| formula | space group | case | functional | remark | top optical phonon [cm-1] |
|---|---|---|---|---|---|
| Al<sub>2</sub>Cu<sub>2</sub>SeS<sub>3</sub> | C2 | - | HSE06 hybrid DFT | without LO-TO splitting | 438 |
| Bi2Se2IBr | Pm | +2.4% uniaxial strain along [001] | HSE06+D3 | without LO-TO splitting | 182 |
| In4BiSb3 | I4mm | - | DFT-LDA | doubtful: it relaxed to a cell whose proportions differ from the given one's by over 8%; without LO-TO splitting | 147 |
| intermetallic GaAuBi<sub>2</sub> | R3m | - | HSE06 hybrid DFT | without LO-TO splitting | 184 |
| P-AlTi<sub>3</sub>C | - | +2.4% biaxial strain in the (001) plane, other dimensions held | HSE03 | without LO-TO splitting | 705 |
| BaSrF2 | R-3m | - | r2SCAN meta-GGA | without LO-TO splitting | 285 |
| La<sub>3</sub>As<sub>2</sub>S | P-3m1 | - | GGA-PBEsol | without LO-TO splitting | 230 |
| intermetallic Ru<sub>2</sub>Al<sub>3</sub> | I4/mmm | -1% uniaxial strain along [100] | r2SCAN meta-GGA | without LO-TO splitting | 415 |